DFT results

When orthorhombic La2Au2ZnGe (space group Pmmn, orthorhombic) (spin-unpolarized) is calculated with DFT-r2SCAN, the shear modulus is 31.1 GPa and the Young's modulus is 82.6 GPa.
When BaCuTiS3 (space group Cmcm) is calculated with DFT-r2SCAN, the shear modulus is 41 GPa and the Young's modulus is 102 GPa.
When MgZrAu2 (space group Fm-3m) is calculated with DFT-r2SCAN, the shear modulus is 35 GPa and the Young's modulus is 96 GPa.
We ran r2SCAN+U on cubic Cs2CdVF6 (space group Fm-3m, cubic) and found that its shear modulus is 34 GPa and its Young's modulus is 87 GPa.
We ran DFT-r2SCAN on monoclinic ThCoAl (space group C2/m, monoclinic) and found that its shear modulus is 52 GPa and its Young's modulus is 132 GPa.
We ran DFT-r2SCAN on trigonal Mo5RuH5 (space group P3m1, trigonal) and found that its shear modulus is 134 GPa and its Young's modulus is 347 GPa.
We ran r2SCAN+rVV10 on orthorhombic Bi2O3 (space group Cmc21, orthorhombic) and found that its shear modulus is 13 GPa and its Young's modulus is 33 GPa. When Bi2O3 (β (tetragonal)) is measured, the Young's modulus is 90 GPa (490 nm film on fused quartz, (021) oriented, nanoindentation).
When hexagonal CaGa2 (space group P63/mmc, hexagonal) is calculated with DFT-r2SCAN, the shear modulus is 48 GPa and the Young's modulus is 112 GPa.
We ran DFT-PBE on Os3Rh (space group Pm-3m) and found that its shear modulus is 243 GPa and its Young's modulus is 596 GPa.
We ran DFT-PBE on α-MoB2 and found that its shear modulus is 165 GPa and its Young's modulus is 420 GPa. Experiment gives MoB2 (phase not stated) a Young's modulus of 569 GPa.
When monoclinic CsRuNb2S3 (space group Pm, monoclinic) is calculated with r2SCAN+rVV10, the shear modulus is 18 GPa and the Young's modulus is 47 GPa.
We ran DFT-r2SCAN on KSnBr3 (space group P213) and found that its shear modulus is 3 GPa and its Young's modulus is 9 GPa.
When hexagonal Y3Ni2CuGa3 (space group P-62m, hexagonal) is calculated with DFT-r2SCAN, the shear modulus is 40 GPa and the Young's modulus is 105 GPa.
We ran DFT-r2SCAN on tetragonal Ce6YTh (space group I4mm, tetragonal) (spin-unpolarized) and found that its shear modulus is 28.5 GPa and its Young's modulus is 67.9 GPa.
We ran DFT-r2SCAN on GdWB4 (space group P6/mmm) and found that its shear modulus is 203.8 GPa and its Young's modulus is 475 GPa.
When BaZnPb (space group P63/mmc) is calculated with DFT-r2SCAN, the shear modulus is 25.2 GPa and the Young's modulus is 61 GPa.